{"formula": "orthorhombic Sr2InAlO5", "sg": "Cmc21", "xc": "r2SCAN", "electronic dielectric constant": 3.54, "ionic contribution to the dielectric constant": 7.70, "optical index n": 1.88, "birefringence": 0.064, "sub-bandgap reflectance": 0.094, "electronic polarizability [Å³ per formula unit]": 13.6}